At the HSE06 level, rhombohedral Cd3TeO6 (cadmium orthotellurate) [R3, rhombohedral] shows a calculated Eg (direct) of 2.39 eV, a mass density of 7.20 g/cc and an E_hull (compound itself excluded from the hull) of 31 meV atom⁻¹.

According to r2SCAN+rVV10, CsHg2InF6 [I-4] has a V/N of 22 Å^3/atom.

At the rev-vdW-DF2 level, rhombohedral Sb4Te3 [R-3m, rhombohedral] shows a formation energy of -0.1 eV atom⁻¹.

According to r2SCAN+rVV10, triclinic VNbS6 [P-1, triclinic] has a net magnetic moment μ of 0.0 μ_B/atom.

At the r2SCAN, quasi-harmonic to first order level, orthorhombic NiTb2BaO5 [Immm, orthorhombic] shows a direction-averaged linear expansion coefficient αL(300 K) computed with the r2SCAN functional of 11.3 10⁻⁶/K, a linear thermal expansivity α averaged from 300 K to 1000 K using the r2SCAN meta-GGA of 12.5 10⁻⁶/K, an average Grüneisen parameter at 300 K (r2SCAN) of 1.93 and an αV BT (300 K, r²SCAN) of 4.86 MPa/K.

At the vdW-DF3-opt2 level, tetragonal InOBr (indium oxybromide) [P4/nmm, tetragonal] shows a V/N of 19 Å^3/atom.

At the r²SCAN level, tetragonal ZrScCN [P4/mmm, tetragonal] shows a net magnetic moment μ of 0.0 μ_B/atom.

At the r2SCAN+U level, rhombohedral GaCoLa2O6 [R-3, rhombohedral] shows a formation energy of -2.8 eV atom⁻¹.

At the r²SCAN level, rhombohedral Rh2H3 [R3m, rhombohedral] (remark: the magnetic order is undecided) shows a net magnetic moment μ of 0.1 μ_B/atom.

According to r²SCAN, cubic GaY3C [Pm-3m, cubic] has a formation energy of -0.6 eV atom⁻¹.

According to PBEsol, orthorhombic ordered Zr0.5Ti0.5O2 [Pnc2, orthorhombic] has a formation energy of -3.3 eV atom⁻¹. In the lab, ZrTiO4 (Pbcn) shows a formation enthalpy of -2024.1 kJ/mol (298 K).

According to PBEsol, TiWC2 [R-3m] has an ωln of 20.8 meV, an intrinsic London penetration depth of 47 nm, a ξ0 (clean limit) of 58 nm, a superconducting gap anisotropy on the Fermi surface of 52 % and a λ⟨ω²⟩ of 1101 meV².

At the r²SCAN level, monoclinic B3As2PO12 [C2, monoclinic] shows a high-frequency dielectric constant ε∞ of 2.94, a frequency of the lowest-lying optical mode of 91 cm⁻¹, an ω_max(Γ) with LO–TO splitting of 1281 cm⁻¹ and a width of the negative-permittivity region between 770 and 1250 cm⁻¹ of 116 cm⁻¹.

At the r²SCAN level, tetragonal NiSrNa3Ge [P4/nmm, tetragonal] shows a formation energy of -0.3 eV atom⁻¹.

According to r²SCAN, monoclinic Pb2VO8Se2Cl [P2_1, monoclinic] has a high-frequency dielectric constant ε∞ of 4.59, a lowest zone-center optical phonon frequency of 34 cm⁻¹, an ω_max(Γ) with LO–TO splitting of 968 cm⁻¹ and a mean polar phonon frequency of 84 cm⁻¹.

According to r²SCAN, trigonal NaAlMo2O8 (sodium aluminum molybdate) [P-3m1, trigonal] has a mass density of 3.68 g/cc, an E_hull (compound itself excluded from the hull) of 7 meV atom⁻¹ and an energy of cohesion of 5.62 eV atom⁻¹. In experiments on NaAlMo2O8 (monoclinic, C2/c), the density is 3.638 g/cm³ (theoretical density from crystal structure).

According to r²SCAN, orthorhombic WSc2O6 [P2_12_12_1, orthorhombic] has a net magnetic moment μ of 0.0 μ_B/atom.

According to G0W0 from r2SCAN (with r2SCAN's spin-orbit coupling added), orthorhombic In2PbS4 [Pnma, orthorhombic] has a calculated minimum direct band gap (G0W0+SOC) of 2.45 eV and a calculated offset of the smallest direct gap above the band gap in G0W0 with SOC of 0.29 eV.

According to r²SCAN, monoclinic InMg2B3 [C2/m, monoclinic] has a mass density of 4.17 g/cc, an energy of cohesion of 4.19 eV atom⁻¹ and a total DOS at the Fermi energy of 0.269 per eV per atom.

At the r²SCAN level, hexagonal BiTlSb [P-6m2, hexagonal] shows a mass density of 9.69 g/cc, an E_hull (compound itself excluded from the hull) of 89 meV atom⁻¹, an energy of cohesion of 2.24 eV atom⁻¹ and a total DOS at the Fermi energy of 0.46 per eV per atom.

According to r²SCAN, rhombohedral Rh3RuAs12 [R-3, rhombohedral] has a mass density of 7.09 g/cc, an E_hull (compound itself excluded from the hull) of 14 meV atom⁻¹, an energy of cohesion of 4.01 eV atom⁻¹ and a total DOS at the Fermi energy of 0.32 per eV per atom.

At the PBEsol level, tetragonal Be2PtSrSi [I4mm, tetragonal] shows a formation energy of -0.4 eV atom⁻¹.

According to r²SCAN, tetragonal Sn4Mg4Sr [P4/mmm, tetragonal] has a net magnetic moment μ of 0.0 μ_B/atom.

At the r²SCAN level, monoclinic RuNaO2 [C2/m, monoclinic] shows a calculated energy gap of 0.0 eV.

At the r²SCAN level, monoclinic Ru2Y4Te3 [C2/m, monoclinic] shows a V/N of 27 Å^3/atom.

According to DD-r2SCANH, orthorhombic K3BP2 [Immm, orthorhombic] has a calculated energy gap of 3.2 eV.

According to a learned potential, harmonic, on a structure that the potential relaxed and DFT didn't, Na3VSe2S2 [Cc] has a lowest zone-center optical phonon frequency (MLIP, imaginary shown as negative) of 41 cm⁻¹, a highest Γ-point phonon frequency without LO-TO splitting (machine-learning potential) of 512 cm⁻¹, a minimum phonon frequency over cell-doubling q-points with a machine-learned interatomic potential (negative values denote imaginary frequencies) of 29 cm⁻¹, a frequency of the most unstable phonon mode with a machine-learned interatomic potential (negative, or 0 if all modes are stable) of 0 cm⁻¹, a highest phonon frequency from a machine-learned interatomic potential of 513 cm⁻¹ and an average phonon frequency from a machine-learning interatomic potential of 170 cm⁻¹.

According to r²SCAN, tetragonal PtPd2Ti [I4/mmm, tetragonal] has a formation energy of -0.7 eV atom⁻¹.

According to r²SCAN, Sm2WSiO8 [I-4] (remark: without LO-TO splitting) has a top zone-centre optical mode of 940 cm⁻¹.

According to r2SCAN+rVV10, AlMoB MAB phase [Cmcm, orthorhombic] has a net magnetic moment μ of 0.0 μ_B/atom.

At the r2SCAN+D4 level, triclinic Ti2O5C2N2 [P-1, triclinic] shows a net magnetic moment μ of 0.0 μ_B/atom.

At the r2SCAN, averaged at 300 K level, 3R-indium zinc sulfide shows an avg. mh* of 0.83 m_e.